ordered Rb1.5Na0.5TlCl3 in C2/m, #12 / r2SCAN+rVV10 / electron mass (at 5° from a): 0.57 m_e / electron mass (along b): 0.58 m_e / electron mass (at 5° from the normal to the ab plane): 0.94 m_e